## LaRuSi₂ [P2₁/m]
DFT (r2SCAN) results
density: 6.42 g/cm³
energy above competing phases: -25 meV/atom
cohesive energy: 5.77 eV/atom
states at Fermi level: 0.42 per eV per atom

## Ga2BiP [I-42d], interstitial Li
a hydrogen-like model (on r²SCAN+rVV10's band mass) results
remark: a hydrogen-like estimate
defect's donor level, below the conduction-band bottom: 0.00 eV
defect's deepest level, from the nearer band edge: 0.00 eV

## Ti₆Fe₇Al₁₆ [Fm3̄m]
DFT (r2SCAN) results
magnetic moment: 0.12 μB per atom

## FeRh₄Si₂ [R3̄m]
DFT (r2SCAN) results
bulk modulus: 227 GPa

## Pr17Dy6ScO36 [P1]
DFT (r2SCAN) results
remark: 4f moments left out
magnetic moment: 0.00 μB per atom

## wolframite-type ScTaO4 [P2/c]
G0W0@r²SCAN results
calculated band gap by G0W0: 6.37 eV

## Zr₅FeSb₃(101̄0) surface [P6₃/mcm]
DFT (r2SCAN) results
remark: on (10−10), with the saddle 0.46 eV below the gas
barrier to splitting gaseous H2O in r2SCAN: 0.00 eV

## Ag3InGa2Se6 [I-4], neutral Ag vacancy, Ag-rich
DFT (r2SCAN) results
formation energy: 0.68 eV